Compound & Space group & Case & Functional & Remark & Result \\
\hline
β-Si3N4(0001) with 6.0 NH and 6.0 Si-H per nm² & - & etch step (*N)2(*NH)SiH + HF(g) + H2O(g) → (*N)2SiHF···*NH2 + H2O(g) (HF adding across the Si-N back bond (to *NH), with H2O as the proton's relay), 1.50 nm² cell & RPBE//r2SCAN+rVV10 & r2SCAN+rVV10 missed its lab check on barriers; a lower path may exist & activation barrier (from the adsorbed state) 1.38 eV; transition-state energy (relative to the separated reactants) 1.06 eV; reverse barrier (from the adsorbed products) 0.51 eV \\
Ca/W co-doped tetragonal ZrO2 (P42/nmc) with 3.12% Ca and 3.12% W on the cation sites & - & stress-free, one quasi-random Zr30CaWO64 cell & DFT (LDA) & the same calculation in r2SCAN+rVV10 missed its lab check & mean static permittivity (at fixed strain) 39.5; lowest principal static permittivity (at fixed strain) 24.9; middle principal static permittivity (at fixed strain) 44.0; highest principal static permittivity (at fixed strain) 49.4 \\
elementary step NH2* → NH* + H* on NH-precovered Rh(211) (9.4 NH/nm²) & - & 1.07 nm² cell & r2SCAN+rVV10//rev-vdW-DF2 & the same calculation in rev-vdW-DF2 missed its lab check on clean surfaces' barriers; the slab's lower magnetic state isn't used & activation barrier from the adsorbed reactant 1.91 eV; reverse activation barrier from the separately adsorbed products 1.05 eV; energy of the transition state less that on the clean surface, both relative to the gas 1.43 eV \\
Ir & Fm-3m & randomly placed S atoms on Ir sites, 12.0 per 100 lattice sites & DFT-PBEsol & many defects may have changed form on relaxing; not fully relaxed & density 20.0 g/cm³; volume change from the perfect crystal with as many sites (uncertain by 0.5 points or more) 2.0 % \\
ordered Ga0.5Al0.5Sb & P-4m2 & vanadium-on-Al substitution, an ordered alloy & hybrid DFT (HSE06) & - & distance from the V atom to its nearest neighbour, Sb (charge 0) 2.67 Å; displacement of the V atom from the lattice site (charge 0) 0.04 Å; distance from the V atom to its nearest neighbour, Sb (charge -1) 2.70 Å; displacement of the V atom from the lattice site (charge -1) 0.15 Å \\
elementary step CCHCHCCHC* → CHCCHCHC* + C* on an Mo/Si-terminated tetragonal MoSi2(110) slab & - & - & RPBE//rev-vdW-DF2 & - & activation barrier from the adsorbed reactant 1.91 eV \\
hydroxylated wurtzite ZnO(0001) with 5.6 bridging OH/nm² & - & reaction OH* + EtOH → OEt* + H2O (surface group's replacement), 1.08 nm² cell & ωB97M-V//r2SCAN+rVV10 & not checked against measurements; the polar slab has an unscreened field; the product isn't quite the equation's & reaction energy (from the separated reactants to the separated products) -0.12 eV; reaction energy (from the separated reactants to the adsorbed products, before desorption) -1.13 eV; desorption energy of the gaseous product 1.02 eV \\
rutile-phase GeO2 (space group P42/mnm) with 1.04% of the O atoms replaced by H (7.5×10²⁰ cm⁻³) & - & periodic array of neutral dopants, at the undoped r2SCAN lattice, no spin-orbit coupling & TASK on r2SCAN geometries & not checked against measurements & Fermi level above the conduction band edge (undoped host with as many electrons in rigid bands) 0.834 eV; density of states at the Fermi level (undoped host with as many electrons in rigid bands) 1.6e+21 per eV per cm³ \\